## ordered Mg0.25Cd0.75S (I-42m, #121)
DFT-LDA results
remark: doubtful: it includes the strain energy of another functional's geometry
formation energy from the elements: -0.9 eV atom⁻¹

## AgInSeTe (R3m, #160)
HSE results
remark: doubtful: it includes the strain energy of another functional's geometry
formation energy from the elements: -0.4 eV atom⁻¹

## Ca6S5Se (P-62m, #189)
HSE results
formation energy from the elements: -2.2 eV atom⁻¹

## ordered In0.5Ga0.5AlBSb3 (Cm, #8)
HSE results
formation energy from the elements: 0.1 eV atom⁻¹

## Hf2NbIrO8 (Cmm2)
DFT-LDA results
remark: doubtful: it includes the strain energy of another functional's geometry
formation energy from the elements: -3.0 eV atom⁻¹

## Cl6Cs2S (Fm-3m, #225)
mBEEF results
formation energy from the elements: -1.2 eV atom⁻¹

## BP2Ti6 (P-62m, #189)
DFT-LDA results
formation energy from the elements: -1.0 eV atom⁻¹

## ordered GaP0.25As0.25Sb0.5 (Pmm2, #25)
DFT-LDA results
formation energy from the elements: -0.2 eV atom⁻¹